Task: estimate the HSE06 on r²SCAN geometries result for Se-substituted 3C-SiC (F-43m) at a doping level of 3.0×10²¹ atoms/cm³ (6.25% of C lattice positions) (without spin-orbit coupling, periodic arrangement of neutral dopant atoms, undoped bulk r2SCAN cell dimensions) (remark: this method missed its lab check).
Answer: calculated shift in band-gap energy when the undoped host is given as many electrons, balanced by a uniform positive background charge -0.203 eV, optical effective mass for the same electron doping modelled by a uniform neutralising background instead of dopants 0.434 m_e and unscreened plasma energy ħω_p of the undoped host at the same electron density in jellium 4.38 eV

Task: estimate the LAK on r²SCAN geometries result for BAs (space group F-43m) doped with S to 1.1×10²¹ cm⁻³ (3.12% substitution of As) (without spin-orbit coupling, periodic arrangement of neutral dopant atoms, undoped bulk r2SCAN cell dimensions) (remark: the same calculation in HSE06 missed its lab check).
Answer: calculated shift in band-gap energy when the undoped host is given as many electrons, balanced by a uniform positive background charge -0.009 eV, optical effective mass for the same electron doping modelled by a uniform neutralising background instead of dopants 0.377 m_e and unscreened plasma energy ħω_p of the undoped host at the same electron density in jellium 2.04 eV

Q: What does DFT (r2SCAN) give for BN in the cubic F-43m structure with 6.25% of the B atoms replaced by Ge (5.3×10²¹ cm⁻³) (without spin-orbit coupling, periodic arrangement of neutral dopant atoms, undoped bulk r2SCAN cell dimensions) (remark: the same calculation in HSE06 missed its lab check)?
A: The calculated shift in band-gap energy when the undoped host is given as many electrons, balanced by a uniform positive background charge is -0.047 eV, the optical effective mass for the same electron doping modelled by a uniform neutralising background instead of dopants is 0.478 m_e and the unscreened plasma energy ħω_p of the undoped host at the same electron density in jellium is 3.91 eV.

Task: estimate the TASK on r²SCAN geometries result for As-site-doped AlAs (F-43m) with 6.8×10²⁰ Te atoms per cm³ (3.12% of that sublattice) (without spin-orbit coupling, periodic arrangement of neutral dopant atoms, undoped bulk r2SCAN cell dimensions) (remark: the same calculation in HSE06 missed its lab check).
Answer: calculated shift in band-gap energy when the undoped host is given as many electrons, balanced by a uniform positive background charge -0.054 eV, optical effective mass for the same electron doping modelled by a uniform neutralising background instead of dopants 0.383 m_e and unscreened plasma energy ħω_p of the undoped host at the same electron density in jellium 1.57 eV

Q: What does TASK on r²SCAN geometries give for Be-doped InAlP2 (P-4m2, 1.4×10²¹ cm⁻³, 12.5% of In sites substituted) (long-range-ordered alloy, regularly spaced neutral dopants, constrained to the pristine r2SCAN cell, no SO coupling) (remark: the same calculation in HSE06 missed its lab check; the band edge that is followed isn't the host's outermost in this method)?
A: The calculated Δ(EC − EV) of the pristine host with the same density p of jellium-compensated holes is 0.064 eV.

Q: What does TASK on r²SCAN geometries give for Ga-site-doped GaSb (F-43m) with 5.5×10²⁰ Ge atoms per cm³ (3.12% of that sublattice) (ordered neutral dopants, r2SCAN+rVV10 lattice parameters of the pristine host, spin-orbit coupling neglected) (remark: the same calculation in HSE06 missed its lab check)?
A: The calculated shift in band-gap energy when the undoped host is given as many electrons, balanced by a uniform positive background charge is -0.003 eV.

Task: estimate the TASK on r²SCAN geometries result for GaAs (F-43m) with Ca on 6.25% of the Ga sites (1.4×10²¹ cm⁻³) (periodic array of neutral dopants, at the undoped r2SCAN lattice, no spin-orbit coupling) (remark: the same calculation in HSE06 missed its lab check).
Answer: calculated Δ(EC − EV) of the pristine host with the same density p of jellium-compensated holes 0.013 eV, absorption-edge blueshift for the pristine host with as many holes and a uniform compensating background 0.648 eV, optical effective mass m*_opt of the dopant-free host with as many holes and a uniform neutralizing background 0.429 m_e and unscreened free-carrier plasma energy of the dopant-free host under p-type jellium doping to the same carrier concentration 2.10 eV

Task: estimate the TASK on r²SCAN geometries result for ZnTe (F-43m) with Cu on 3.12% of the Zn sites (5.6×10²⁰ cm⁻³) (periodic array of neutral dopants, at the undoped r2SCAN+rVV10 lattice, no spin-orbit coupling) (remark: the same calculation in HSE06 missed its lab check).
Answer: calculated Δ(EC − EV) of the pristine host with the same density p of jellium-compensated holes 0.012 eV, absorption-edge blueshift for the pristine host with as many holes and a uniform compensating background 0.293 eV, optical effective mass m*_opt of the dopant-free host with as many holes and a uniform neutralizing background 0.520 m_e and unscreened free-carrier plasma energy of the dopant-free host under p-type jellium doping to the same carrier concentration 1.21 eV

Q: What does HSE06 on r²SCAN geometries give for As-site-doped AlAs (F-43m) with 6.8×10²⁰ S atoms per cm³ (3.12% of that sublattice) (without spin-orbit coupling, periodic arrangement of neutral dopant atoms, undoped bulk r2SCAN cell dimensions) (remark: this method missed its lab check)?
A: The calculated shift in band-gap energy when the undoped host is given as many electrons, balanced by a uniform positive background charge is -0.037 eV, the optical effective mass for the same electron doping modelled by a uniform neutralising background instead of dopants is 0.393 m_e and the unscreened plasma energy ħω_p of the undoped host at the same electron density in jellium is 1.55 eV.

Q: What does TASK on r²SCAN geometries give for As-site-doped AlAs (F-43m) with 3.4×10²⁰ Te atoms per cm³ (1.56% of that sublattice) (without spin-orbit coupling, periodic arrangement of neutral dopant atoms, undoped bulk r2SCAN cell dimensions) (remark: the same calculation in HSE06 missed its lab check)?
A: The calculated shift in band-gap energy when the undoped host is given as many electrons, balanced by a uniform positive background charge is -0.028 eV, the optical effective mass for the same electron doping modelled by a uniform neutralising background instead of dopants is 0.358 m_e and the unscreened plasma energy ħω_p of the undoped host at the same electron density in jellium is 1.15 eV.

Q: What does DFT (r2SCAN) give for Ga-site-doped GaP (F-43m) with 7.7×10²⁰ Sn atoms per cm³ (3.12% of that sublattice) (without spin-orbit coupling, periodic arrangement of neutral dopant atoms, undoped bulk r2SCAN cell dimensions) (remark: the same calculation in HSE06 missed its lab check)?
A: The calculated shift in band-gap energy when the undoped host is given as many electrons, balanced by a uniform positive background charge is -0.009 eV.

Q: What does LAK on r²SCAN+rVV10 geometries give for 2H-MoSe2 (space group P63/mmc) with V replacing 4.17% of the Mo atoms (6.7×10²⁰ cm⁻³) (bulk layered compound, periodic impurities in the neutral charge state, lattice vectors from r2SCAN+rVV10 before doping, SOC off) (remark: the same calculation in HSE06 missed its lab check)?
A: The calculated Δ(EC − EV) of the pristine host with the same density p of jellium-compensated holes is 0.002 eV.